Computed values

Compound & Case & Theory & Remark & Surface density that minimises the energy per adsorbed molecule (2.86, 3.58 and 4.09 compared) [molecules/nm²] \\
\hline
bare Mo(110) surface & ordered monolayer of the thiol C6HF5S (R-SH → RS* + ½ H2, R = pentafluorophenyl) & BEEF-vdW on rev-vdW-DF2 geometries & this kind of calculation missed its lab check; at one density or more, a packing with broken molecules is lower, so the layer may not last & 3.58 \\